First-principles data

CrCo2 in C2/m, on the lattice of CrRh2 | DFT (PBEsol) | average nearest-neighbor distance: 2.600 angstrom | mean bond length between the Co site and its 12 nearest neighbours: 2.629 angstrom
rhombohedral Rb4KH5 in R-3m, (0001) in-plane biaxial strain of -3%, no out-of-plane cell relaxation | r2SCAN meta-GGA | average nearest-neighbor distance: 2.899 angstrom | d_min(K–first shell): 2.831 angstrom | longest K–X distance (X = first-shell neighbor): 2.831 angstrom
tetragonal Cu2STe in P-4m2, (100) in-plane biaxial strain of +2.4%, no out-of-plane cell relaxation | r2SCAN meta-GGA | average nearest-neighbor distance: 2.344 angstrom | d_min(S–first shell): 2.261 angstrom | longest S–X distance (X = first-shell neighbor): 2.263 angstrom
trigonal Sn2P2Te5 in P-3m1, cell parameters taken from Ge2P2Te5 | r2SCAN+rVV10 | average nearest-neighbor distance: 2.867 angstrom | mean bond length between the Sn site and its 6 nearest neighbours: 3.048 angstrom
monoclinic Sc6NiRu2Ir3 in C2/m, ε = +3% along [010], all other strain components zero | r2SCAN meta-GGA | average nearest-neighbor distance: 2.788 angstrom | d_min(Ir–first shell): 2.787 angstrom | longest Ir–X distance (X = first-shell neighbor): 2.799 angstrom
delafossite PdCoO2 in R-3m, [11-20]–[0001] shear strain: +2.4% | r2SCAN meta-GGA | average nearest-neighbor distance: 1.917 angstrom | d_min(Co–first shell): 1.890 angstrom | longest Co–X distance (X = first-shell neighbor): 1.896 angstrom
Y2C electride in R-3m, +1.6% biaxial strain in the (0001) plane, other dimensions held | r2SCAN meta-GGA | average nearest-neighbor distance: 2.510 angstrom | d_min(C–first shell): 2.510 angstrom | longest C–X distance (X = first-shell neighbor): 2.510 angstrom
tetragonal AgZnGaAl2 in I4mm, cell parameters taken from MgZnGaAl2 | r2SCAN meta-GGA | average nearest-neighbor distance: 2.540 angstrom | mean bond length between the Ag site and its 16 nearest neighbours: 3.270 angstrom
TiAlCu2 in P4/nmm, on the lattice of TiNiCu2 | r2SCAN meta-GGA | average nearest-neighbor distance: 2.473 angstrom | mean bond length between the Al site and its 10 nearest neighbours: 2.589 angstrom
tetragonal TiCuZn in P4mm, cell parameters taken from TiRhZn | r2SCAN meta-GGA | average nearest-neighbor distance: 2.624 angstrom | average first-shell bond length around the Cu site: 2.800 angstrom
Hf2PtS5Se in P3m1, +2% uniaxial strain along [1-100], other dimensions held | r2SCAN+D3(BJ) | average nearest-neighbor distance: 2.506 angstrom | d_min(Se–first shell): 2.653 angstrom | longest Se–X distance (X = first-shell neighbor): 2.671 angstrom
CaAcGaO4 in I4mm, on the lattice of SrAcGaO4 | r2SCAN meta-GGA | average nearest-neighbor distance: 2.118 angstrom | mean bond length between the Ca site and its 9 nearest neighbours: 2.666 angstrom
tetragonal CsAlF4 in P4/mmm, cell parameters taken from RbAlF4 | HSE06 hybrid DFT | average nearest-neighbor distance: 1.978 angstrom | mean bond length between the Cs site and its 8 nearest neighbours: 2.964 angstrom
Mg3CdO4 in Imm2, on the lattice of Mg3ZnO4 | r2SCAN meta-GGA | average nearest-neighbor distance: 1.977 angstrom | mean bond length between the Cd site and its 5 nearest neighbours: 2.152 angstrom
α-Si3N4 in P31c, +6.75% shear strain between [0001] and [11-20] | r2SCAN meta-GGA | average nearest-neighbor distance: 1.725 angstrom | d_min(Si–first shell): 1.702 angstrom | longest Si–X distance (X = first-shell neighbor): 1.767 angstrom
HfPt2Au in P4/mmm, on the lattice of HfPt2Ni | r2SCAN meta-GGA | average nearest-neighbor distance: 2.764 angstrom | mean bond length between the Au site and its 12 nearest neighbours: 2.770 angstrom